Computed values

BePt₃S₄ [P4₂/mmc, No. 131] | G0W0 with spin-orbit coupling | computed VBM–CBM gap 1.8 eV
KBeP [Pnma], temperature: 300, mass of: K, mass: 132.9 | Boltzmann equation in PET-MAD, on a structure that the potential relaxed and DFT didn't, with K's mass set to 132.9 | κ_C/(κ_P + κ_C) at T = 300 K (MLIP-based phonon BTE, mass substitution on one element) 3.00 % | proportion of heat-carrying phonon scattering due to 4-phonon interactions at 300 K (Peierls-Boltzmann equation, machine-learning force field, one element assigned a different mass) 14.0 % | phonon MFP at 50% κ_L accumulation at 300 K from the MLIP-based BTE with the atomic mass of one element modified 8.9 nm | κ_lat(300 K) along the a axis from the BTE with MLIP force constants and mass substitution on one element 0.77 W/(m K) | lattice thermal conductivity along the b axis at 300 K from the Boltzmann transport equation using a machine-learning potential with the atomic mass of one element changed 9.23 W/(m K) | lattice thermal conductivity along the c axis at 300 K (BTE, machine-learning potential) with the atomic mass of one element changed 0.82 W/(m K)
Cu₂GaO₄ [R3̄m, No. 166] | r2SCAN | bulk modulus B 191 GPa
Ag₃CuSi₂Te₆ [P1, No. 1], temperature: 300, bands: hse06, doping: 19 | Boltzmann transport at a constant relaxation time (r²SCAN's bands fitted to HSE06's, with spin-orbit coupling) | p-type Seebeck coefficient S (10¹⁹ cm⁻³, 300 K, CRTA) 202 μV K⁻¹ | hole conductivity effective mass at 300 K and a carrier concentration of 10¹⁹ cm⁻³ 0.37 m_0 | p-type complexity factor N_v*K* at 300 K and p = 10¹⁹ cm⁻³ 1.4 | p-type PF_max (300 K, τ = 10 fs) 4.3 μW/(cm K²) | maximum p-type power factor along the best axis at 300 K (τ = 10 fs) 6.3 μW/(cm K²) | best-to-worst-axis S²σ ratio at 300 K, at the hole concentration that maximizes the best-axis S²σ 3.1
In5SbTe4 [I4/mmm] | r²SCAN+rVV10 | cell volume per atom 29 Å3/atom
LuCo2Si2 [I4/mmm] | phonons alone in PBEsol, at 300 K, with spin-orbit coupling | phonon contribution to the electrical resistivity at 300 K, including spin-orbit effects 13.79 μΩ cm | electron mean free path at 300 K including spin-orbit coupling 10.8 nm
Ge4SiO4TeSe5 [P-4] | r2SCAN | ΔE_f -1.1 eV/atom
Pb₅Cu₂Se₆ [Cm, No. 8] | HSE06 | ΔE_f -0.5 eV/atom
HfWCo₂Si₂ [P4̄m2, No. 115], temperature: 300 | r2SCAN | κ_ph ∥ c (300 K, BTE, r2SCAN) 20.27 W/(m K)
BeAl₃ [Pm3̄m, No. 221], (311) slab | PBEsol | specific surface energy 1.2 J m⁻²
Sn₄O₂IBrF₂ [Pmna, No. 53], gap: HSE06, wavelength: 248, period: 100, width: 30, height: 150 | Meep, on r²SCAN with the gap of HSE06 | wire-grid PER at 248 nm 48.8 dB | optical transmission through the wire-grid polarizer (WGP) at 248 nm 39 %
ordered GaSb₀.₇₅As₀.₂₅ [P4̄3m, No. 215] | r²SCAN+rVV10 | ρ_calc 5.55 g/cm³ | energy relative to competing phases 24 meV atom⁻¹ | atomization energy per atom 3.19 eV/atom
B1 MgS | r²SCAN+rVV10 | ρ_calc 2.68 g/cm³ | energy relative to competing phases -846 meV atom⁻¹ | atomization energy per atom 4.15 eV/atom; vs experiment: density 2.68 g/cm³ (cubic, 298 K), cohesive energy 185 kcal/mol (298 K)
CsTl₃Sn₄S₆ [P2₁, No. 4], temperature: 300 | r²SCAN+rVV10 | LTC in the direction of easiest heat flow at 300 K from the phonon Boltzmann equation at the r2SCAN level 0.55 W/(m K) | κ_L (avg., isotopically pure, 300 K, r2SCAN-BTE) 0.38 W/(m K) | four-phonon contribution to the total scattering rate of heat-carrying phonons at 300 K (BTE, r2SCAN) 14.7 % | κ-weighted median phonon MFP (r2SCAN, BTE, 300 K) 8.4 nm | aa component of the lattice thermal conductivity tensor at 300 K (BTE with r2SCAN force constants) 0.33 W/(m K) | b-axis lattice thermal conductivity at 300 K from the Boltzmann transport equation with r2SCAN 0.28 W/(m K)
BiMgCdAlTe2 [Imm2] | r²SCAN+rVV10 | bulk modulus B 41 GPa
Mg₁₅NiO₁₆ [P4/mmm, No. 123] | r²SCAN+U | largest atomic magnetic moment 1.68 μB | saturation magnetisation μ_0M_s 0.00 T | ferromagnetic stabilization energy relative to the lowest competing magnetic order -47 meV per magnetic atom
Ba₃AgBi₄O₁₂ [Im3̄m, No. 229] | r2SCAN | spectral width of the transparent region above the lowest plasmon frequency 0.70 eV | bandwidth of hyperbolic dispersion 0.00 eV | metric chroma (C*) 23 | perceptual lightness L* 27 | a* -4 | b* color value (+ yellow, − blue) -22
CaV₂O₄ [C222₁, No. 20] | r²SCAN+U | bulk modulus B 183 GPa
Na₄Ga₃Ti₃O₁₂I [P4̄3n, No. 218] | DD-r²SCANH with spin-orbit coupling | computed VBM–CBM gap 6.5 eV
Co₂BeB₂ [P4/mbm, No. 127] | r2SCAN (remark: the magnetic order is undecided) | total magnetic moment per atom 0.4 μ_B/atom
CdIn₂SnN₄ [Pmn2₁, No. 31] | Meep, on r²SCAN+rVV10 with the gap of HSE06 | wire-grid PER at 193 nm 40.6 dB | optical transmission through the wire-grid polarizer (WGP) at 193 nm 29 %
HfZnAl₂ [P4/mmm, No. 123] | PBEsol | cell volume per atom 16 Å3/atom
Tm₄B₆O₁₅ [C2/c, No. 15] | r2SCAN (remark: 4f moments left out) | total magnetic moment per atom 0.0 μ_B/atom
olivine-type Mg₂GeS₄ | r²SCAN+rVV10 | total magnetic moment per atom 0.0 μ_B/atom